Calculations on Hf3Pd12Al (P4/mmm) with r2SCAN yield a ρλ product along the least favorable axis of 133 ×10⁻¹⁶ Ω m².

With r2SCAN, we obtain for WRu3 (Pmm2) a ρλ product along the least favorable axis of 8.43 ×10⁻¹⁶ Ω m².

With r2SCAN, we obtain for Sc3Ni4 (R-3) a ρλ product along the least favorable axis of 22.3 ×10⁻¹⁶ Ω m².

Calculations on Li8Pb3 (R-3m) with r2SCAN yield a ρλ product along the least favorable axis of 49.9 ×10⁻¹⁶ Ω m².

Calculations on ZrMn2Ga5 (I4/mmm) with r2SCAN yield a ρλ product along the least favorable axis of 28.8 ×10⁻¹⁶ Ω m² and a spin polarization of the current of 10 %.

Calculations on YMg2Ga9 (P4/mmm) with r2SCAN yield a ρλ product along the least favorable axis of 11.3 ×10⁻¹⁶ Ω m².

Calculations on VCrIr2 (P4/mmm) with r2SCAN yield a ρλ product along the least favorable axis of 13.5 ×10⁻¹⁶ Ω m².

Calculations on Ag6Au5Zn (Immm) with r2SCAN yield a ρλ product along the least favorable axis of 11.5 ×10⁻¹⁶ Ω m².

Calculations on Ta3V3Ir2 (Pmm2) with r2SCAN yield a ρλ product along the least favorable axis of 16.4 ×10⁻¹⁶ Ω m².

Calculations on CrMnP2 (Pmn21) with r2SCAN yield a ρλ product along the least favorable axis of 36.4 ×10⁻¹⁶ Ω m² and a spin polarization of the current of 92 %.

With r2SCAN, we obtain for DyNiGe2 (Cmcm) a ρλ product along the least favorable axis of 23.6 ×10⁻¹⁶ Ω m².

Calculations on Cu2ScSb2O4Se2 (I4/mmm) with r²SCAN+rVV10 yield a ρλ product along the least favorable axis of 430 ×10⁻¹⁶ Ω m².